Computed values

| compound | case | functional | remark | result |
|---|---|---|---|---|
| rocksalt MgO | Pt at the Mg position (PtMg), charge state 0, 2 unpaired spins | r2SCAN | - | onsite force constant Φii of the platinum atom along any direction 16.2 eV/Å² |
| 4H-SiC | Pt at the C position (PtC), 4H, C(k) site, q = +2 | HSE06 | from a small supercell, whose images affect the defect strongly | minimum principal value of the onsite force-constant tensor Φii of the platinum atom 19.7 eV/Å²; middle eigenvalue of the on-site force-constant matrix of Pt 19.7 eV/Å²; largest eigenvalue of the on-site force-constant matrix of Pt 22.4 eV/Å² |
| wurtzite GaN | Pt at the Ga position (PtGa), charge state 0, 3 unpaired spins | PBEsol | - | minimum principal value of the onsite force-constant tensor Φii of the platinum atom 9.1 eV/Å²; middle eigenvalue of the on-site force-constant matrix of Pt 9.1 eV/Å²; largest eigenvalue of the on-site force-constant matrix of Pt 10.6 eV/Å² |